Computed values

V₂TaS₄Se₂ in P3m1 | r²SCAN+D3(BJ) | calculated band gap Eg: 0.00 eV
HfLi₂F₆ in P3̄1m, pressurized to 3 GPa | GW (G0W0@HSE06) | calculated band gap Eg: 12.71 eV
InTe, sheet, in the unit cell of InSe | HSE06@PBE | calculated band gap Eg: 1.81 eV
ReNaF₆ in Fm3̄m | DFT-LDA | calculated band gap Eg: 0.00 eV